1. GaInAsSb (space group P3m1), (11-20) face, 4.4 Å film: hybrid DFT (HSE06) ionization energy 5.63 eV
2. Ge4SnSiN8 (space group P1): DFT (PBE) incompressibility 175 GPa
3. intermetallic Au3AgIn (space group P3m1), (11-20) face, 4.6 Å film: PET-MAD-S 1.6 (machine-learned potential) E_surf 0.76 J/m2
4. tin germanide (SnGe3) (space group R3m), (11-20) face, 4.2 Å film, hydrogen-capped: DFT (LDA) ionization energy 5.01 eV
5. TiSiGe (space group F222), (110) face, 6.3 Å film: DFT (PBEsol) WF 4.71 eV
6. In6P4SbAs (space group C222): r2SCAN+D4 (remark: doubtful: it includes the strain energy of another functional's geometry) mixing enthalpy with respect to I-4m2 In3P2As and I-4m2 In3P2Sb 2.688 meV atom⁻¹
7. intermetallic NbW4 (space group R-3m), (0001) face, 13.9 Å film: DFT (PBE) E_surf 3.39 J/m2
8. tetragonal BaO2 (space group I4/mmm), (001) surface, 6.9 Å film: PW91 computed direct band gap 2.643 eV
9. tin germanide (SnGe2) (space group P3m1), Mn replacing Sn (site 2 of 2), 1 in 8: DFT (PBE) density of states within about 0.4 eV of the Fermi energy 0.194 states/eV per atom, spin polarisation of the electronic states near the Fermi level 31.61 %, net magnetic moment of the simulation cell (spin only) 3.482 Bohr magnetons, largest on-site spin moment 3.231 Bohr magnetons
10. fluorite CdF2 (space group Fm-3m), (111) face, 6.2 Å film: revTPSS (remark: doubtful: it includes the strain energy of another functional's geometry) E_surf 0.32 J/m2
11. ruthenium phosphide (Ru2P) (space group Fm-3m), (111) face, 15.8 Å film: DFT (PBEsol) E_surf 2.07 J/m2
12. intermetallic PtAgCuZn (space group Pmm2), (110) face, 4.5 Å film: PET-MAD-S 1.6 (machine-learned potential) E_surf 1.14 J/m2
13. rock-salt MgS (space group Fm-3m), (001) surface, 7.8 Å film: MS2 computed direct band gap 3.876 eV
14. 3C-SiC, (110) face, 15.5 Å film, hydrogen-capped: DFT (PBE) film thickness t between the outermost non-hydrogen atom centers 13.90 Å, minimum pair distance r_min (H atoms omitted) 1.875 Å
15. calcium lead molybdenum oxide (CaPbMo2O8) (space group I-4), neutral vacant Mo site (site 2 of 2), 24-atom cell: DFT (PBEsol) computed largest gap near EF 0.572 eV, computed energy gap between occupied and unoccupied states 0.572 eV
16. lead cadmium sulfide (PbCd2S3) (space group Imm2), (100) face, 4.2 Å film: DFT (PBE) (remark: doubtful: it includes the strain energy of another functional's geometry) E_surf 0.20 J/m2